Computed values

Formula  Case  Functional  Remark  Result
interstitial H in amorphous In-Ga oxide (In:Ga = 1:5)  180-atom sample no. 3  r2SCAN + transition-state theory  a learned potential made the glass; the activation energy is too high, to judge by measurements  log10 D<sub>0</sub> (cm²/s), q = +1, 100–400 °C -0.5
interstitial H in amorphous Ga-Zn-O with an Ga/Zn atomic ratio of 1/1  sample #4, 162 atoms  HSE06 + transition-state theory with r2SCAN prefactors  a learned potential made the glass; the activation energy is too high, to judge by measurements  log10 D<sub>0</sub> (cm²/s), q = +1, 100–400 °C -1.4
interstitial H in amorphous InGaZnO4 (cooled at 270 K/ps)  168-atom sample no. 1  r2SCAN + transition-state theory  a learned potential made the glass; the activation energy is too high, to judge by measurements  log10 D<sub>0</sub> (cm²/s), q = +1, 100–400 °C -1.0
interstitial H in amorphous In-Ga-O with an In/Ga atomic ratio of 1/1  sample #8, 180 atoms  r2SCAN + transition-state theory  a learned potential made the glass; the activation energy is too high, to judge by measurements  log10 D<sub>0</sub> (cm²/s), q = +1, 100–400 °C -1.2
an O vacancy in amorphous In-Ga-Zn oxide (In:Ga:Zn = 2:1:1)  171-atom sample no. 1  HSE06 + transition-state theory with r2SCAN prefactors  a learned potential made the glass; not checked against measurements; corrected for the glass's own relaxation  log10 D<sub>0</sub> (cm²/s), q = +2, 100–400 °C -0.7
O-vacancy defect in an a-In-Zn-O film composition of In:Zn = 1:3 (atomic)  sample #2, 153 atoms  DD-PBE0 + transition-state theory with r2SCAN prefactors  a learned potential made the glass; not checked against measurements  log10 D<sub>0</sub> (cm²/s), q = +2, 100–400 °C -0.6
O-vacancy defect in an a-In-Ga-O film composition of In:Ga = 3:1 (atomic)  sample #6, 180 atoms  HSE06 (relaxed in HSE06) + transition-state theory with r2SCAN prefactors  a learned potential made the glass; not checked against measurements; corrected for the glass's own relaxation  log10 D<sub>0</sub> (cm²/s), q = +2, 100–400 °C -0.9